{"formula": "O7P2Sr2", "sg": "C2/m", "xc": "r2SCAN+D3(BJ)", "remark": "without LO-TO splitting", "top optical phonon [cm⁻¹]": 1109}
{"formula": "MnCo2CuN", "sg": "P4/mmm", "xc": "DFT (r2SCAN)", "remark": "without LO-TO splitting", "top optical phonon [cm⁻¹]": 710}
{"formula": "HgMg2Pb", "sg": "Fm-3m", "xc": "vdW-DF2", "remark": "without LO-TO splitting", "top optical phonon [cm⁻¹]": 108}
{"formula": "Bi6O12W", "sg": "R-3", "xc": "DFT (PBEsol)", "remark": "without LO-TO splitting", "top optical phonon [cm⁻¹]": 783}
{"formula": "AlPdYZn2", "sg": "Imm2", "xc": "HSEsol", "remark": "without LO-TO splitting", "top optical phonon [cm⁻¹]": 279}
{"formula": "BiRbSe2", "sg": "R-3m", "xc": "vdW-DF2", "remark": "without LO-TO splitting", "top optical phonon [cm⁻¹]": 140}
{"formula": "Li2Ga2STe3", "sg": "C2", "xc": "MACE-MPA-0 (machine-learned potential)", "remark": "without LO-TO splitting", "top optical phonon [cm⁻¹]": 326}
{"formula": "Ag2CoCuN2Pb4", "sg": "I4/mmm", "xc": "SevenNet-l3i5 (machine-learned potential)", "remark": "without LO-TO splitting", "top optical phonon [cm⁻¹]": 903}
{"formula": "Sn2SiGe5", "sg": "Cm", "case": "+1% biaxial strain in the (001) plane", "xc": "PET-MAD-S 1.6 (machine-learned potential)", "remark": "without LO-TO splitting", "top optical phonon [cm⁻¹]": 367}
{"formula": "CdMg2S2Se4Zn3", "sg": "P1", "case": "-4.5% biaxial strain in the (100) plane", "xc": "DFT (r2SCAN)", "remark": "without LO-TO splitting", "top optical phonon [cm⁻¹]": 385}
{"formula": "C6GeSi5", "sg": "Pmm2", "xc": "DFT (r2SCAN)", "remark": "without LO-TO splitting", "top optical phonon [cm⁻¹]": 912}
{"formula": "CGaTaTi", "sg": "P-3m1", "case": "on the lattice of HfTaGaC", "xc": "hybrid DFT (HSE06)", "remark": "without LO-TO splitting", "top optical phonon [cm⁻¹]": 644}
{"formula": "Sr2Ru2NiIrAs4", "sg": "C222", "case": "-3.6% biaxial strain in the (010) plane", "xc": "hybrid DFT (HSE06)", "remark": "without LO-TO splitting", "top optical phonon [cm⁻¹]": 316}
{"formula": "ordered MgS0.5Te0.5", "sg": "R3m", "case": "+1.5% shear strain between [1-100] and [0001]", "xc": "DFT (PBEsol)", "remark": "without LO-TO splitting", "top optical phonon [cm⁻¹]": 367}
{"formula": "Ta3Cu2", "sg": "I4/mmm", "case": "at 4 GPa", "xc": "MACE-MPA-0 (machine-learned potential)", "remark": "without LO-TO splitting", "top optical phonon [cm⁻¹]": 180}
{"formula": "CdPb2Se4Sn", "sg": "R-3m", "xc": "DFT (PBEsol)", "remark": "without LO-TO splitting", "top optical phonon [cm⁻¹]": 157}